We ran PET-OMat-S+D3(BJ) (machine-learned potential) on CaAl2C2 (P-3m1) (at 4 GPa) and found that its volume per atom is 12.4 Å³/atom.
When Sn$_{2}$Pd$_{3}$Ag$_{2}$ (#160) (in the Mg$_{2}$Pd$_{3}$Sn$_{2}$ lattice) is calculated with r2SCAN, the D(E) averaged from about 0.2 eV below to about 0.2 eV above E$_{F}$ is 0.300 states/eV per atom.
When TiHfOS (#186) is calculated with HSE06, the computed energy band gap is 0.00 eV.
When Ag2Sn3 (P-3m1) (on the lattice of Ag2In3) is calculated with HSE06, the D(E) averaged from about 0.2 eV below to about 0.2 eV above E$_{F}$ is 0.323 states/eV per atom.
When Hf2TiSe6 (C2/m) is calculated with rVV10, the arithmetic mean of the Voigt and Reuss shear moduli is 22.08 GPa, the Young's modulus (Voigt–Reuss–Hill average) is 54.94 GPa and the Poisson's ratio from the Hill-averaged bulk and shear moduli is 0.244.
We ran HSE06 on AgScTe$_{2}$ (#160) and found that its ΔE$_{f}$ is -0.99 eV/atom.
When Cd$_{2}$GeSiAs$_{4}$ (#121) is calculated with r2SCAN, the D(E) averaged from about 0.2 eV below to about 0.2 eV above E$_{F}$ is 0.124 states/eV per atom.
We ran r2SCAN on AgAuSn2 (P4/mmm) and found that its density ρ is 10.39 g/cm^3, its average nearest-neighbor distance is 3.064 Å, its lattice parameter a is 3.241 Å, its lattice parameter c is 8.247 Å and its average distance from the Au site to its 12 nearest neighbors is 3.111 Å.
When Au$_{2}$VNb (#123) (biaxial ε$_{∥}$ = +0.75%, (110) plane) is calculated with r2SCAN, the D(E) averaged from about 0.2 eV below to about 0.2 eV above E$_{F}$ is 1.070 states/eV per atom, the ⟨v$_{F}$⟩ is 3.506 10⁵ m/s, the strain energy is 0.773 meV/atom and the average of the two in-plane principal stresses (tension taken as positive) is 1.351 GPa.
We ran SevenNet-l3i5 (machine-learned potential) on GaTaO$_{4}$ (gallium tantalate) (#65) and found that its lowest q = 0 optical phonon frequency ν$_{opt}$ (minus sign if imaginary) is 86.62 cm^-1.
When A15 vanadium-gallium is calculated with PBEsol+DMFT, the largest paramagnetic-state d-shell local moment at long times is 0.441 Bohr magnetons, the instantaneous d-shell moment (maximum over sites) is 1.919 Bohr magnetons and the quasiparticle mass enhancement factor m*/m$_{b}$ is 1.403.
When SrBiS2Cl (C2/m) is calculated with PBEsol, the bulk modulus K is 29 GPa.
We ran TM on Al$_{4}$BSb$_{5}$ (#160) and found that its D(E) averaged from about 0.2 eV below to about 0.2 eV above E$_{F}$ is 0.035 states/eV per atom.
We ran PBEsol on Ni$_{4}$PtMn (#65) (uniaxially strained by +0.75% along [100]) and found that its net spin moment is 1.01 μB per atom.
When BeCN$_{2}$ (#119) (uniaxially strained by +1% along [001]) is calculated with PBEsol (remark: doubtful), the lattice thermal conductivity at 300 K, averaged over x, y and z is 62.58 W m-1 K-1, the c-axis phonon thermal conductivity κ$_{ph}$ at T = 300 K is 54.92 W m-1 K-1 and the mean phonon thermal conductivity κ$_{ph}$ at 300 K, excluding phonon-isotope scattering is 62.74 W m-1 K-1.
We ran r2SCAN+rVV10 on ZnGeS2 (P3m1) (on the lattice of ZnGeSe2) and found that its average nearest-neighbor distance is 2.459 Å and its S-site bond distance averaged over the first neighbor shell is 2.485 Å.